DFT results

| Compound | Space group | Case | Functional | Remark | Result |
|---|---|---|---|---|---|
| tetragonal AgAl2LiSe4 | I-4 | neutral vacant Se site, 32 atoms per supercell, pure elements as reference | PBEsol | - | energy of formation 3.1 eV |
| rhombohedral Cl6In2NaSc | R3 | - | r2SCAN | - | lattice parameter along the a axis 7.336 Å; unit-cell parameter c 17.64 Å |
| Ti2Ru3Sb2 | R3m | - | N12 | doubtful: it includes the strain energy of another functional's geometry | ΔEf -0.6 eV atom⁻¹ |
| triclinic Cd2GePSb3Sn | P1 | - | r²SCAN+D3(BJ) | doubtful: the gap is so narrow that the bands may be crossed or inverted | computed energy band gap 0.0 eV |